LAK with a full core hole on r²SCAN geometries predicts that an O atom (neighbours Ga at 1.86 Å (which has 4 O), Zn at 1.96 Å (4 O), In at 2.08 Å (6 O)) in amorphous In-Ga-Zn oxide (In:Ga:Zn = 1:1:2) (defect-free, quenched sample 4, rearranged to a lower form, 1 eV broadening, energy scale calibrated to ZnO's measured peak) (remark: such values missed their lab check; a learned potential made the glass) has an O K-edge absorption threshold (taken at a cross-section of 0.25 Mb) of 532.12 eV, a center of gravity of the O K-edge absorption from 528 to 548 eV of 538.32 eV and an O K-edge absorption peak energy (single peak) of 535.3 eV.

LAK ΔSCF on r²SCAN geometries gives an O atom (neighbours Ga at 1.84 Å (which has 3 O), In at 2.14 Å (5 O), In at 2.17 Å (5 O); 2.83 Å from the defect) at interstitial H (charge -1; as H on metal; nearest metals Ga at 1.6 Å, Zn at 2.1 Å, Ga at 3.2 Å, Zn at 3.4 Å and In at 3.7 Å) in a-InGaZnO4 (low density, 4.75 g/cc) (remark: not checked against measurements; a learned potential made the glass; usually not the lowest form at this charge; without the cell's charged background, about 0.2 eV higher per unit of positive charge) an O 1s chemical shift in binding energy, referenced to the average of all O sites in the defect-free film of -0.85 eV.

LDA gives a bilayer of α-In2Se3-type Ga2S3 (fourfold side up) on α-In2Se3-type Ga2S3 (fourfold side down) in AbBcA CaBbC stacking (sites lettered from the bottom, anions in capitals) (remark: not checked against measurements) an energy relative to AbBcA BcAaB stacking of 10.04 meV per unit cell, an interlayer spacing d (between the facing atomic planes) of 3.009 Å, a frequency of the shearing vibration between rigid layers of 15.1 cm^-1 and an ω_LBM (rigid layers) of 28.9 cm^-1.

ωB97M-V//ωB97X-D3(BJ) predicts that the gas-phase dissociation InMe(SiH3)⁻ → InMe⁻ + SiH3 (remark: not checked against measurements) has a 0 K dissociation energy of 2.65 eV.

r²SCAN + spin-orbit coupling + Boltzmann transport with a constant mean free path gives tetragonal Y5Al3C4 in #127 (r2SCAN structure) (remark: the same calculation in r2SCAN missed its lab check) a nH(295 K) from the magnitude of the mean Hall coefficient of 0.815 ×10²² cm⁻³ and a ratio of Hall mobility to mean free path (in nm) at 295 K of 2.39 cm2/V·s.

B2GP-PLYP-D3(BJ)//ωB97X-D3(BJ) predicts that the fragmentation of an isolated Sn(GeH3)Cl3 molecule into SnCl3⁻ and GeH3 upon electron attachment (remark: not checked against measurements) has a reaction threshold energy from thermochemistry at 0 K of -1.39 eV.

LAK on r²SCAN geometries predicts that a Ga atom (neighbours O at 1.85, 1.88, 1.92 and 2.22 Å; nearest metal Ga at 3.00 Å; 1.54 Å from the defect) with the most spin in its sphere at an O vacancy (charge +1; the missing O was bonded to 3 Ga; nearest metals Ga at 1.5 Å, Ga at 1.8 Å, Ga at 2.3 Å, Ga at 3.2 Å and Ga at 3.3 Å) in glassy Ga2O3 (remark: a learned potential made the glass; this form is never the stable one in HSE06) has a spin-up minus spin-down s-electron count in the atomic PAW sphere of 0.058 electrons, a p component of the local spin magnetization in the PAW sphere of 0.068 electrons and an on-site d spin population (PAW sphere) of 0.013 electrons.

r²SCAN-D4//ωB97X-D3(BJ) gives the gas-phase dissociative electron attachment e⁻ + SiMe2(NMe2) → SiMe2⁻ + NMe2 (remark: not checked against measurements) a reaction threshold energy from thermochemistry at 0 K of 2.32 eV.

PBEsol ΔSCF on r²SCAN geometries gives Sn on the In site in zinc-blende InP (charge +1, atom: P with 1 Sn at 2.53 Å and 3 In at 2.60 Å, 2.5 Å from the defect) (remark: such values missed their lab check, which had only other elements; one k-point can split like atoms by about 0.3 eV) a P 2p BE shift vs. pristine crystal of 0.54 eV.

PBE0-D3(BJ) gives gaseous MoO2H2 a r(Mo-O) between the central atom and the ligand of 1.660 Å, a r(Mo-H) between the central atom and the ligand of 1.718 Å, a central Mo atomic charge from intrinsic atomic orbitals of 1.46 e and a q_Bader(Mo), central atom of 2.28 e.

ωB97M-V//ωB97X-D3(BJ) predicts that the gas-phase dissociation In(allyl)Me⁻ → In(allyl) + CH3⁻ (remark: not checked against measurements; a structure keeps a stray imaginary mode) has a 0 K dissociation energy of 2.41 eV.

HSE predicts that the Ti-N pair (Ti(Hf)–N(i)) in m-HfO2 (in its lowest form at each charge) (remark: not checked against measurements) has a relaxation volume in charge state +1 with the Fermi level at the valence band maximum of -3.1 Å^3, a relaxation volume at charge +1, Fermi level at the bottom of the conduction band of -3.1 Å^3, a biaxial strain coefficient of the formation energy ((001) plane, tensile strain positive) in charge state +1, Fermi energy at the valence-band maximum of 19 meV/% and a strain derivative of the defect formation energy under uniaxial tension along [100], charge state +1, Fermi level at the VBM of 51 meV/%.

LAK + defect scattering theory gives an Al-site vacancy in cubic Mo3Al in #223 (remark: not checked against measurements) a residual resistivity per atomic percent in the dilute limit of 7.41 μΩ cm per at.%.

transition-state theory on optB88-vdW//r²SCAN+rVV10 predicts that the reaction Hf(NMe2)4 → C8H23HfN4* + H* (by C-H scission; Hf(NMe2)4 = tetrakis(dimethylamido)hafnium) at a full inhibitor layer of trichloro(propyl)silane (bound by Si(nPr)Cl3 → SiC3H7Cl2* + Cl*; 2.0 per nm²), less one molecule per cell, on bare Cu(111) (1.48 nm² cell, gas at 10 Pa) (remark: not checked against measurements; the inhibitors move aside, over an unknown barrier; with estimated vibrations) has an Arrhenius activation energy at 250 °C, relative to the adsorbed state of 0.74 eV, a base-10 logarithm of the unimolecular rate constant from the adsorbed state in s⁻¹ at 250 °C of 2.8, a log kb (base 10, backward reaction, s⁻¹) at 250 °C of 6.9 and a log10 of the reaction probability at 250 °C of -2.6.

LAK on r²SCAN geometries gives an O atom (bonded to 3 In and 1 Zn at 1.98 to 2.15 Å) in amorphous In-Zn oxide (In:Zn = 1:2) (defect-free, quenched sample 1) (remark: such values missed their lab check; a learned potential made the glass) an electric quadrupole coupling constant C_Q of the O-17 nucleus of 1.51 MHz.

PBE0-D3(BJ)//ωB97X-D3(BJ) predicts that the gas-phase dissociative ionization e⁻ + WCp(CO) → WCp + CO⁺ + 2 e⁻ (remark: not checked against measurements; a ground state's spin is unsure; a structure keeps a stray imaginary mode) has a reaction threshold energy from thermochemistry at 0 K of 16.54 eV.

r²SCAN ΔSCF on r²SCAN+rVV10 geometries gives a Co atom (in C5H5Co; bonded to 5 C, and to 4 Mo of the surface) of the adsorbed product of the step Co(C5H5)(CO)* → Co(C5H5)* + CO* (earlier: CoCp(CO)2 dissociates at its bond to CO) on clean Mo(110) surface (coverage 0.89 per nm²) (remark: its lab check passed, but had no case like this; its calibration, in a metal, may not carry over; the product may have lower forms; less sure for a transition metal in a compound) a Co 2p3/2 core-electron binding energy (CEBE) from EF on a scale anchored to one measured line of 778.59 eV.

r²SCAN-D4//rev-vdW-DF2 predicts that the sublimation 1/2 Cu2(C9H19N2O)2(s) → CuC9H19N2O(g) (C9H19N2O has SMILES CCOC(=NC(C)C)[N-]C(C)C) (molecular crystal, space group P21/c, 2 formula units per primitive cell) (remark: the same calculation in rev-vdW-DF2 missed its lab check on differences between like compounds) has a vibrationless sublimation energy Δ_subE at 0 K of 317.7 kJ mol⁻¹ and a solid-to-gas enthalpy change at 298 K of 310.9 kJ mol⁻¹.

HSE predicts that B on Si's site in Si2N2O in Cmc21 (charge +1, spin 1, about C1 symmetry, nucleus: Si with 1 O at 1.61 Å and 3 N at 1.69 to 1.80 Å, 4.28 Å from the atom with the most spin) (remark: the isotropic part lacks core polarization) has a weakest principal silicon-29 hyperfine coupling of 12.0 MHz, a ²⁹Si principal hyperfine coupling constant (intermediate in magnitude) of 12.2 MHz and a largest-magnitude principal value of the ²⁹Si hyperfine tensor of 12.4 MHz.

ωB97M-V//ωB97X-D3(BJ) gives gaseous RhCp(NCMe) (name: (acetonitrile)(cyclopentadienyl)rhodium) (remark: the singlet is spin-contaminated, so the true gap is probably about twice this) a singlet–triplet electronic energy gap (ES − ET) of 0.19 eV.

r²SCAN + T-matrix and Boltzmann transport predicts that Na on the B site in cubic BN in #216 (charge +1, 3 unpaired electrons, no free-carrier scattering, 1e20 defects/cm³) (remark: this method missed its lab check on dopants that give free carriers; the defect's scattering is probably a little low; leaves out scattering by the defect's spin or reorientation) has a phononic thermal conductivity kph at 200 K of 480 W/m-K, a phononic thermal conductivity kph at 400 K of 293 W/m-K and a phononic thermal conductivity kph at 600 K of 245 W/m-K.

a collision-limit estimate on PBE0-D3(BJ) gives the gas-phase reaction TaBr2 → TaBr + Br (remark: not checked against measurements; a ground state's spin is unsure; spin-orbit coupling is treated only roughly) an upper-limit estimate of log10(k∞ / s⁻¹) at T = 200 °C of -35.6, an upper-limit estimate of log10(k∞ / s⁻¹) at T = 300 °C of -26.6 and an upper-limit estimate of log10(k∞ / s⁻¹) at T = 400 °C of -20.2.

r²SCAN+rVV10 predicts that the reaction N-H* + AlCl3 → N-AlCl2* + HCl (first ligand exchange) on α-cristobalite SiO2(101) with 4.9 NH2 per nm² (1.63 nm² cell) (remark: the surface is metastable, as it has a lower form) has a bond distance of the new Al-N bond in the product state of 1.80 Å.

CCSD(T)//ωB97X-D3(BJ) predicts that the gas-phase dissociative electron attachment e⁻ + MgMe → Mg + CH3⁻ (remark: not checked against measurements) has a reaction threshold energy from thermochemistry at 0 K of 0.96 eV.